Simulation summary

## Ca₂LaGeN(100) surface in P4/mmm
r2SCAN results
surface energy γ: 0.96 J/m^2

## ZnAs in Pbca, (100) surface
r2SCAN results
surface energy γ: 0.56 J/m^2

## DyHCl2 in P21/m, (10-1) surface
r²SCAN+rVV10 results
surface energy γ: 0.26 J/m^2

## BaW2O6 in Cmcm, (100) surface
r2SCAN results
surface energy γ: 1.14 J/m^2

## Ta₃Be₂(111) surface in P4/mbm
r2SCAN results
surface energy γ: 3.04 J/m^2

## lanthanum copper oxysulfide(101) surface in P4/nmm
r2SCAN results
surface energy γ: 0.78 J/m^2

## InGa2AlO6 in Cm, (40-1) surface
r2SCAN results
surface energy γ: 1.08 J/m^2

## Sr₇Pb₃N₂(021) surface in Pmna
r2SCAN results
surface energy γ: 0.67 J/m^2

## AuSb(210) surface in Fm3̄m
r²SCAN+rVV10 results
surface energy γ: 0.77 J/m^2

## Ag2HgSnTeS3 in Cm, (010) surface
r2SCAN results
surface energy γ: 0.32 J/m^2

## MgZn₃Te₄(100) surface in P4̄3m
r2SCAN results
surface energy γ: 0.40 J/m^2

## Pd2Cu5Ga in P4/mmm, (001) surface
r2SCAN results
surface energy γ: 1.49 J/m^2

## KBaPSe₄(011) surface in Pnma
r²SCAN+rVV10 results
surface energy γ: 0.28 J/m^2

## FePd₇(112) surface in I4/mmm
r2SCAN results
surface energy γ: 1.76 J/m^2

## Li₂Er₂B₂TeO₁₀(100) surface in P2₁/c
r2SCAN results
surface energy γ: 0.74 J/m^2

## Mg2CdS3 in Cc, (33-1) surface
r²SCAN+rVV10 results
surface energy γ: 0.71 J/m^2

## PdCu₅Al₂(104) surface in P4/mmm
r2SCAN results
surface energy γ: 1.54 J/m^2

## Nb₂Pd(001) surface in Fmmm
r2SCAN results
surface energy γ: 1.95 J/m^2

## SrSn₄(111) surface in Cmcm
r2SCAN results
surface energy γ: 0.46 J/m^2

## CuIn3P2Te2 in P-4m2, (001) surface
r2SCAN results
remark: may be polar
surface energy γ: 0.88 J/m^2

## stannite CuZn₂GaS₄(110) surface
r2SCAN results
surface energy γ: 0.56 J/m^2

## TiIrSi(100) surface in Pnma
r2SCAN results
surface energy γ: 2.38 J/m^2

## Sc2Ni in Fd-3m, (111) surface, no spin
r²SCAN+rVV10 results
surface energy γ: 1.61 J/m^2

## Ba₅In₆O₁₄(111) surface in Cmc2₁
r2SCAN results
surface energy γ: 0.73 J/m^2

## Pt₃Si₄(101̄) surface in C2/m
r2SCAN results
surface energy γ: 1.17 J/m^2

## Ti₂Cu₃(001) surface in P4/nmm
r²SCAN+rVV10 results
surface energy γ: 2.49 J/m^2

## CuPtSbS₃(001) surface in P2₁2₁2₁
r2SCAN results
surface energy γ: 0.32 J/m^2

## TaV₄Tc₃(110) surface in Im3̄m
r2SCAN results
surface energy γ: 3.05 J/m^2

## MgCd₄S₅(310) surface in I4̄
r²SCAN+rVV10 results
surface energy γ: 0.78 J/m^2

## wurtzite zinc monoxide(213̄0) surface
r2SCAN results
surface energy γ: 1.17 J/m^2

## Pa₂Co₆B(110) surface in Fm3̄m
r2SCAN results
surface energy γ: 2.23 J/m^2

## Y6C3Te2 in C2/m, (001) surface
r2SCAN results
surface energy γ: 0.72 J/m^2